First-principles data

Sr3ZrRuO7 (I4mm) by r²SCAN (remark: doubtful: it includes the strain energy of another functional's geometry) => ΔH_f -2.86 eV/atom
WGeSi (No. 107) by PBE => ΔH_f -0.10 eV/atom
Rh2NiCu (No. 8) by LDA => ΔH_f 0.08 eV/atom
NbWAl10 (P312) by r²SCAN (remark: doubtful: it includes the strain energy of another functional's geometry) => ΔH_f -0.22 eV/atom
ZrSiO4 (No. 22) by PBE => ΔH_f -3.00 eV/atom; vs measured: ZrSiO4 (zircon, I41/amd): formation enthalpy -2034.2 kJ/mol (298.15 K)
Ti5NiSnGe (No. 38) by PET-OMat-S (machine-learned potential) => ΔH_f -0.32 eV/atom
AlPS4 (P222) by PBE+D3(BJ) => ΔH_f -0.64 eV/atom
InAlS3 (No. 148) by r²SCAN => ΔH_f -0.97 eV/atom